{"compound": "AgYTe₂", "space_group": "P3m1", "method": "PET-OMAD-S (machine-learned potential)", "formation enthalpy [eV per atom]": -0.88}
{"compound": "NaMgBN2", "space_group": "I-4m2", "method": "GGA-PBEsol", "formation enthalpy [eV per atom]": -0.71}